| Compound | Space group | System | Method | Remark | Result |
|---|---|---|---|---|---|
| orthorhombic barium calcium fluoride Ba2CaF6(010) surface | Immm | d_slab = 5.9 Å | HISS | - | ionization potential 10.14 eV |
| orthorhombic ZnCu2GeS4 | - | iodine substituting for sulfur (I_S) (site 1 of 3), sublattice concentration 1/16 | r²SCAN | - | net spin moment of the cell 1 μB; largest spin moment on one atom 0.179 μB |
| orthorhombic Mo2Ti2CN(010) surface | Imm2 | d_slab = 6.3 Å | LDA | - | density of states within about 0.2 eV of the Fermi level 0.960 states/eV per atom |
| triclinic indium aluminum arsenide In5AlAs6 | P-1 | neutral indium vacancy (V_In) (site 3 of 3), 36-site supercell | r²SCAN | - | mean outward shift of the defect site's first shell of neighbours -0.049 Å; largest shift of a host atom 1.095 Å |
| triclinic Bi2TeSe3Cl8 | P1 | - | rev-vdW-DF2 | - | computed band gap 1.22 eV |
| VHf3NbC5 | Imm2 | (010) surface, 9.0 Å film | GGA-PBEsol | - | density of states within about 0.2 eV of the Fermi level 0.234 states/eV per atom |
| ST12 Ge(100) surface | - | 11.9-Å-thick slab passivated with hydrogen | HSE06 | - | computed smallest direct gap 1.617 eV |
| cubic cobalt iron silicide Co2FeSi | Fm-3m | antimony substituting for cobalt (Sb_Co), sublattice concentration 1/16 | GGA-PBEsol | doubtful | net spin moment of the cell 39.14 μB |
| orthorhombic HfGeO4(010) surface | P2_12_12 | d_slab = 10.0 Å | HSE06 | - | electron affinity 2.85 eV |
| monoclinic intermetallic BaPdIn | C2/m | - | MS1 | - | density of states within about 0.2 eV of the Fermi level 0.651 states/eV per atom |
| tetragonal silver telluride Ag3Te2(101) surface | P-42_1m | d_slab = 8.3 Å | r²SCAN | doubtful: this method may have relaxed the cell to another structure than the given one | density of states within about 0.2 eV of the Fermi level 0.573 states/eV per atom |
| hexagonal tantalum tungsten nitride Ta2WN3 | P-6m2 | neutral nitrogen vacancy (V_N) (next to 6 Ta), 24-site supercell | r²SCAN | - | mean outward shift of the defect site's first shell of neighbours -0.005 Å; largest shift of a host atom 0.035 Å |